rev-vdW-DF2 gives the loss of one Cl atom from adsorbed SiCl₃ to the Rh(100) surface, leaving SiCl₂* and Cl* (remark: not checked against measurements) a ΔEr (each adsorbed species calculated separately) of -0.93 eV.
r2SCAN meta-GGA gives Li on Ni's site in Ni3Si (space group Pm-3m) a Bader charge on Li of 0.82 e, a Li site moment, m(Li) of 0 μ_B, a relaxation volume of 0.3 Å3, a shortest Li-Ni interatomic distance of 2.42 Å and a shortest Li-Si interatomic distance of 2.51 Å.
DFT (PBEsol) predicts that the band of the wag of NH2 bonded to Hf and Si (mixed with the twist of NH2 bonded to Hf and Si; one mode per cell) at the reacting site after the step N-H* + HfCl4 → N-HfCl3* + HCl on NH₂/NH-terminated β-Si₃N₄(10-10) (4.5 NH₂ nm⁻², 4.5 NH nm⁻²) (in-plane cell area of 1.3 nm²) (remark: not checked against measurements; the product may have lower forms) has an out-of-plane IR intensity per cell of 40 km/mol.
PBEsol ΔSCF on r2SCAN+rVV10 geometries predicts that a surface Ti atom (bonded to 8 Si, and to N of the adsorbate; 0.1 Å above the adsorbate-free surface's top heavy atom) beside reacted ZrCp(NMe2)3 (split into C9H17N2Zr (on Si and Ti) and C2H6N (on Ti)) on clean C54-TiSi₂(001) (areal coverage of 0.64 per square nanometer) (remark: its lab check passed, but had no case like this; the thin slab distorts; the surface is metastable, as it has a lower form; other products may be lower) has a binding energy offset of the titanium 2p3/2 photoemission peak from the substrate's own peak of 0.70 eV.
DFT (PBEsol) predicts that H diffusion along the coincidence interface of Mo(110) with Si-terminated 3C-SiC(111) (matched at 6:5 surface cells, rotated by 19.5°, SiC strained by 2.3% and 0.2%) (remark: the same calculation in r2SCAN missed its lab check; an idealized interface) has a H_i migration barrier, [-111] direction of 0.51 eV and a H_i migration barrier, [1-12] direction of 0.51 eV.
r2SCAN meta-GGA gives an In atom (with a share of the trapped electrons; neighbours O at 2.21, 2.22, 2.24 and 2.29 Å; nearest metal Ga at 2.71 Å; 1.19 Å from the defect) at an O vacancy (charge 0; the missing O was bonded to 1 In and 2 Ga; nearest metals In at 1.2 Å, Ga at 1.6 Å, Ga at 3.2 Å, Ga at 3.3 Å and Ga at 3.4 Å) in amorphous phase of In-Ga-Zn-O with 1:4:1 cation stoichiometry (remark: such values missed their lab check, which had only other elements; a learned potential made the glass; includes a lasting rearrangement of the glass; the sign means little, as η is near 1) a QCC C_Q for In-115 of -295 MHz and an electric field gradient asymmetry parameter of 0.91.
DFT (PBEsol) gives the band of the Si-H stretch of SiH bonded to three Si (one mode per cell) beside the reacting site before the step Si2H6(g) → SiH3* + SiH3* (at two bonded surface atoms (bare Si and bare Ge)) on otherwise H-covered Si(110) (1.3 nm² cell) (remark: not checked against measurements; rough, from few k-points) an infrared intensity per cell, sum of the two in-plane polarizations of 74 km/mol.
rev-vdW-DF2 predicts that CH₃ adsorbed on the Mo(110) surface precovered with 5.3 × 10^14 Cl atoms/cm² (in-plane cell area 1.12 nm²) (remark: this method missed its lab check on clean surfaces; the layer rearranges into a higher form than its reference, and a lower one may exist) has a chemisorption or physisorption energy (negative if bound) of -2.08 eV and a ΔE_ads relative to the clean surface (positive = weaker adsorption) of 0.61 eV.